Simulation summary

At the LAK on r2SCAN geometries level, an In atom (bonded to 6 O; 3.44 Å from the defect) at two interstitial H from a split H2 (charge 0; as one H on metal and a hydroxyl; the metals nearest to either H are Zn at 1.6 Å, Zn at 2.4 Å, Zn at 2.4 Å, Zn at 2.5 Å and In at 2.6 Å) in amorphous In-Zn mixed oxide with a molar In-to-Zn ratio of 1:2 (remark: such values missed their lab check, which had only other elements; a learned potential made the glass) shows a QCC C_Q for In-115 of 178 MHz.
At the optB88-vdW//rev-vdW-DF2 level, the reaction Mo(C6H6)2* → Mo(cyclo[CCHCHCHCHCH])(C6H6)* + H* on Si-terminated tetragonal MoSi2(112) precovered with 1.2 C6H6 per nm² (1.65 nm² of surface per periodic cell) (remark: the same calculation in rev-vdW-DF2 missed its lab check on clean surfaces' barriers; an adsorbed state may be short-lived) shows an activation barrier relative to the adsorbed reactant of 1.20 eV.
At the CCSD(T)//ωB97X-D3(BJ) level, the gas-phase dissociative ionization e⁻ + TiCl2(NEtMe) → TiCl(NEtMe) + Cl⁺ + 2 e⁻ (remark: not checked against measurements) shows a minimum energy thermochemically required for the reaction at 0 K of 17.90 eV.
At the rev-vdW-DF2 level, the In monomer on monolayer MoTe2 (remark: the same calculation in r2SCAN+rVV10 missed its lab check on barriers; the program warned about an electronic state) shows an Ea for hopping along the fast-diffusion direction of 0.086 eV.
At the LAK + Landauer transport level, the Cl-decorated Σ9 (114)[1-10] symmetric tilt grain boundary in fcc Rh (Rh-site substitution, solute areal density 0.82 nm⁻²) (remark: the same calculation in r2SCAN missed its lab check on pure metals' clean boundaries; may not be converged) shows an impurity-induced excess boundary resistance (resistance × area) of 0.058 fΩ m², a RA of 0.457 fΩ m², an average reflection probability R of 52.2 % and a Landauer–Büttiker conductance per unit area of 1.142 ×10¹⁵ S/m².
According to G0W0@ωB97X-D3(BJ)//ωB97X-D3(BJ), gaseous SnI (name: tin monoiodide) (remark: not checked against measurements) has a negative of the energy of occupied level 1 relative to vacuum, counted from the highest, degenerate levels grouped of 7.0 eV, a negative of the energy of occupied level 2 relative to vacuum, counted from the highest, degenerate levels grouped of 9.8 eV, a negative of the energy of occupied level 3 relative to vacuum, counted from the highest, degenerate levels grouped of 10.0 eV, a negative of the energy of occupied level 4 relative to vacuum, counted from the highest, degenerate levels grouped of 14.1 eV, a negative of the energy of occupied level 5 relative to vacuum, counted from the highest, degenerate levels grouped of 14.8 eV and a negative of the energy of occupied level 6 relative to vacuum, counted from the highest, degenerate levels grouped of 20.8 eV.
According to transition-state theory on rev-vdW-DF2//r2SCAN+rVV10, the reaction O-H* + O-ZnEt* → (O)2Zn* + C2H6 (later ligand exchange; following O-H* + ZnEt2 → O-ZnEt* + C2H6; the grafted Zn is bonded to one O and two OH of the surface) on hydroxylated β-Ga2O3(010) with 5.8 terminal and 5.8 bridging OH/nm² (cell cross-section 1.37 nm² parallel to the surface) (remark: r2SCAN+rVV10 missed its lab check on barriers; a higher saddle may lie on the way) has a log k (base 10, s⁻¹), 100 °C of -3.6, a log k (base 10, s⁻¹), 200 °C of -0.2, a log k (base 10, s⁻¹), 300 °C of 2.0 and a log k (base 10, s⁻¹), 400 °C of 3.5.
According to r²SCAN, Na interstitial at a perfect basal screw dislocation in hexagonal ZnO (zinc monoxide) (P6_3mc, No. 186) (Burgers vector 1/3⟨11-20⟩, line along ⟨11-20⟩, core structure: shuffle set, in the middle of a six-membered ring, one defect per 12.9 Å of line) has a nearest-neighbor distance of Na in bulk, q = +1 of 2.15 Å and a net charge on the sodium atom from Löwdin population analysis, for the bulk defect with total charge +1 of 0.68 e.
According to rev-vdW-DF2, an ordered monolayer of the carboxylic acid C13H23F3O2 (R-COOH → RCOO* + ½ H2, R = 12,12,12-trifluorododecyl) on bare (110)-oriented RuAl surface (coverage 3.19 molecules nm⁻², 2 per surface cell) (remark: r2SCAN+rVV10's magnetism here may be an artefact) has a number of gauche defects in the tails of 0 per cell, a mean molecule–substrate bond count of 2 per molecule, an O_ads–Al_surf bond distance of 1.89 Å and an avg. bond length, adsorbate O to substrate Ru of 2.14 Å.
At the r²SCAN level, one impact of a neutral 5 eV H atom on amorphous Al2O3 with fluorine, reconstructed (impinging along the normal, aimed 0.1 Å from the highest Al, with the line 0.84 Å from an F atom 1.3 Å over the top and 0.10 Å from an Al atom in the top level, surface at 0 K, at maximum projectile force) (remark: not checked against measurements; one trajectory, not a mean; a learned potential made the glass) shows a potential energy relative to the slab at rest and the projectile at infinity of 2.35 eV.
According to r2SCAN-D4//ωB97X-D3(BJ), the product complex of the gas-phase protolysis SiF3OCH3 + CH3OH → SiF2(OCH3)2 + HF (singlet) (remark: not checked against measurements) has a 298 K enthalpy referenced to the isolated reactants of 1.4 kJ mol⁻¹.
At the r²SCAN level, the Si-rich antiphase boundary on (0 0 1) with displacement vector 1/3[0 0 1] in C11b WSi2 shows a largest interstitial site radius, center to nearest nucleus of 1.76 Å.
At the binary-encounter-Bethe (BEB) theory on Hartree-Fock orbitals with an ωB97M-V threshold level, gaseous AsMe2(NEtMe) (name: (ethylmethylamino)dimethylarsine) (remark: not checked against measurements) shows an electron impact energy at maximum σ_ion of 72 eV.
At the DD-PBE0 on HSE06 geometries level, the Mg_Ge defect in α-quartz germanium(IV) oxide (P3_121, No. 152) (-1 charge state, S = 1/2, symmetry close to C2) shows a total germanium spin population of -0.01 electrons, a total magnesium spin population of -0.01 electrons and a total oxygen spin population of 1.03 electrons.
According to RPBE//rev-vdW-DF2, atomic I adsorbed on Al-terminated θ-CuAl2(001) precovered with 3.4 CH3CH(CH2)CH3 per nm² (1.46 nm² of surface per periodic cell) (remark: the same calculation in rev-vdW-DF2 missed its lab check on clean surfaces; the surface itself rearranges) has a ΔE_ads (negative for stable adsorption) of -1.95 eV and a ΔE_ads relative to the clean surface (positive = weaker adsorption) of 0.44 eV.
According to PBE0-D3(BJ)//ωB97X-D3(BJ), the gas-phase ion-pair formation e⁻ + ScCl2(OSiMe3) → ScCl(OSiMe3)⁺ (rearranged) + Cl⁻ + e⁻ (remark: not checked against measurements) has a minimum energy thermochemically required for the reaction at 0 K of 7.70 eV.
At the r2SCAN+rVV10 level, Ta_3/SiO2(101) (α-cristobalite, 2.4 OSiMe3 nm⁻², 2.4 OH nm⁻²) (minimum-energy configuration found, non-reacted with the surface) (remark: this method missed its lab check; an atom lies within the surface; rests on an intact structure that is metastable against reacting with the surface) shows a per-atom dissociation energy of the supported cluster into isolated adatoms of 3.12 eV, a formation energy per atom relative to the bulk metal of 4.35 eV and an average energy per atom needed to remove all atoms of the cluster from the surface to vacuum as free atoms of 3.95 eV.
At the HSE06 ΔSCF on r2SCAN+rVV10 geometries level, an In atom (in CH4InO; bonded to O and C, and to 2 O of the surface) of the adsorbed product of the step O-InMe2* + H2O → O-InMe(OH)* + CH4 (earlier: InMe3 binds at O-H and loses Me as CH4) on hydroxylated rutile SnO2(110), with 4.7 terminal OH and 4.7 bridging OH per nm² (coverage 0.78 per nm²) (remark: its lab check passed, but had no case like this; its calibration, in a metal, may not carry over; the product may have lower forms) shows an In 3d5/2 core-level binding energy (CLBE, from the surface's pre-adsorption vacuum level, aligned to one measured peak) of 450.72 eV.
According to r2SCAN ΔSCF, the (Ti_Al–C_N) defect complex in w-aluminium nitride (charge 0, atom: C with 1 Ti at 1.90 Å and 3 Al at 1.94 Å, part of the defect) (remark: such values missed their lab check) has a C 1s core-level shift with respect to C_N in the -1 charge state of 1.27 eV, a C 1s initial-state CLS vs. C_N (q = -1) of 1.45 eV and a final-state contribution to the C 1s core-level shift relative to C on the N site in charge state -1 of -0.18 eV.
According to HSE06 ΔSCF, a Si atom (bonded to 1 O at 1.69 Å, 1 N at 1.75 Å and 2 Si at 2.33 to 2.36 Å; bonded to the added O; 1.2 Å into the Si from the interface) at a regular Si-Si bond with added H and OH (charge 0; 1.0 Å into the Si from the interface) in a stack of nitrided SiO2 film on the Si(001) substrate (remark: atoms' shifts narrowly missed their lab check; one small model of the interface; the frozen core made Si's shifts 12% too large in test molecules) has a Si 2p binding energy shift with respect to the same atom without the defect of 0.70 eV.
At the r²SCAN level, interstitial-type H defect near the interface of an orthorhombic Hf0.5Zr0.5O2(100) layer on non-crystalline SiO2 (6.2 Å inside o-Hf0.5Zr0.5O2 from interface #2, 1 O neighbours at charge +1, 1 Hf and 1 Zr neighbours at charge -1) (remark: one site in one model; shallow levels aren't counted; its depth differs with its charge) shows a most stable charge state for EF at the valence band maximum of orthorhombic Hf0.5Zr0.5O2 of 1 e and a stable charge q for EF at the CBM of orthorhombic Hf0.5Zr0.5O2 of -1 e.
According to harmonic transition-state theory on rev-vdW-DF2, SiH2I2(ads) → SiH2I(ads) + I(ads) on clean Si-terminated ZrSi2(021), axes c < a < b (remark: this method missed its lab check on barriers; a pose with a barely broken bond is lower) has a lg(k_rev/s⁻¹) at 300 °C, site-normalised, unit coverages of -3.1.
At the RPBE//r2SCAN+rVV10 level, the removal of one surface atom as GeCl4(g) on H-passivated Ge(110) (one H per top Ge atom) in which 6.6 H/nm² have been swapped for Cl (simulation cell with a 1.36 nm² cross-section parallel to the surface) (remark: not checked against measurements; an upper bound) shows an E_removal (easiest site found, any ligands from the surface) of 0.76 eV.
According to rev-vdW-DF2 with HSE06 band edges, Pt on Al's site in InAl3P4 (P-43m) (an ordered alloy, with the pure elements as reservoirs) (remark: not checked against measurements) has an E_form (EF at midgap) of 2.32 eV and a thermodynamically stable charge state at EF = E_VBM + Eg/2 of 0.00 e.
According to r2SCAN with a full core hole, an O atom (neighbours In at 2.15 Å (which has 5 O), In at 2.21 Å (5 O), In at 2.22 Å (5 O), In at 2.38 Å (6 O); 2.33 Å from the defect) at an O vacancy (charge 0; the missing O was bonded to 2 In and 1 Ga; nearest metals Ga at 1.6 Å, In at 2.0 Å, In at 2.6 Å, In at 3.1 Å and In at 3.4 Å) in amorphous In-Ga mixed oxide with a molar In-to-Ga ratio of 2:1 (broadening width 1 eV, energies corrected to reproduce the experimental peak in ZnO) (remark: such values missed their lab check; a learned potential made the glass) has a leading-edge position of the O K-edge XAS at σ_abs = 0.25 Mb of 531.34 eV, a center of gravity of the O K-edge absorption from 528 to 548 eV of 537.79 eV, an O K-edge NEXAFS peak position (1st of 3) of 533.0 eV, an absorption peak position E_peak at the O K edge (peak 2 of 3) of 538.9 eV and an O K-edge absorption peak energy (3rd of 3 peaks) of 541.8 eV.
According to RPBE//r2SCAN+rVV10, the reaction Zr(OCH3)3* + F* + Si(CH3)3(OCH3)(g) → Zr(OCH3)4* + SiF(CH3)3(g) at a top Zr atom (originally bonded to 6 F) on non-crystalline ZrF4 (simulation cell with a 1.39 nm² cross-section parallel to the surface) (remark: not checked against measurements; a state may be metastable; one site of one small amorphous model) has a reaction energy for uptake of the ligand of 0.61 eV.
At the rev-vdW-DF2 level, F transfer to the surface (MoF6* → MoF5* + F*) on the Si-terminated Mo3Si(110) slab with a preadsorbed Mo layer of 17.7 atoms nm⁻² (1.35 nm² of surface per periodic cell) (remark: this method missed its lab check on clean surfaces' barriers; no saddle, as the path falls straight to the products) shows a peak energy of the proposed reaction pathway with respect to the gaseous reactant of -5.54 eV.
At the PBE0-D3(BJ)//ωB97X-D3(BJ) level, the gas-phase dissociative ionization e⁻ + W(CO)5(thf) → W(CO)4(thf)⁺ + CO + 2 e⁻ (thf: tetrahydrofuran) (remark: not checked against measurements) shows a minimum energy thermochemically required for the reaction at 0 K of 8.87 eV.
At the r²SCAN level, an In atom (bonded to 4 O; 3.52 Å from the defect) at interstitial H (charge +1; as a hydroxyl; nearest metals Ga at 2.5 Å, Ga at 2.6 Å, In at 2.8 Å, Ga at 2.8 Å and Ga at 2.8 Å) in amorphous In-Ga mixed oxide with a molar In-to-Ga ratio of 1:5 (remark: not checked against measurements; a learned potential made the glass; includes a lasting rearrangement of the glass; without the cell's charged background, about 0.2 eV higher per unit of positive charge; with the core hole its sign may differ) shows an initial-state In 1s core-level shift (CLS) from the mean In binding energy in the defect-free film of 0.20 eV and a ΔEB(In 1s, initial state) with respect to the same site in the defect-free cell of -0.15 eV.
According to HSE06, a regular O atom (as a self-trapping site) near the interface of SiO2 on Si3N4 (2.5 Å into the amorphous SiO2 from interface 1, at a site bonded to 2 Si, Fermi level at the VBM of amorphous Si3N4) (remark: one site in one model; not checked against measurements) has a formation energy relative to the as-built neutral site at charge 0 of 0.00 eV.
According to ωB97X-D3(BJ), the silylation reaction SiH2Cl2 + Rh(acac)(cod) → Hacac + Rh(SiHCl2)(cod) in the gas phase (Hacac: acetylacetone (enol), acac: acetylacetonate, cod: 1,5-cyclooctadiene) has an internuclear separation of the reacting Rh–O bond in the first reactant of 2.05 Å, a first-reactant Mayer bond order for the Rh–O bond that undergoes reaction of 0.70, a Rh Hirshfeld charge (first reactant) of 0.34 e, a bond distance d(H–Si) (reactant 2, reacting bond) of 1.47 Å and a BO_Mayer(H–Si) of the reacting bond in reactant 2 of 0.94.
At the r²SCAN level, a Zn atom (bonded to 4 O and 1 H; to 4 O without the defect; 1.94 Å from the defect) at an O vacancy with one H 3.9 Å away (charge -1; as H on metal; the missing O was bonded to 1 In and 2 Ga; the metals nearest to the vacant site are In at 1.4 Å, Ga at 1.7 Å, Zn at 2.2 Å, Ga at 2.8 Å and Zn at 3.6 Å) in amorphous multicomponent oxide with In, Ga and Zn cations in a mole ratio of 1:2:1 (remark: not checked against measurements; a learned potential made the glass; metals trap two of the electrons, and in HSE06 such forms are almost never as stable as charge +1; without the cell's charged background, about 0.2 eV higher per unit of positive charge; with the core hole its sign may differ) shows an initial-state Zn 1s core-level shift (CLS) from the mean Zn binding energy in the defect-free film of 0.29 eV and a ΔEB(Zn 1s, initial state) with respect to the same site in the defect-free cell of 0.07 eV.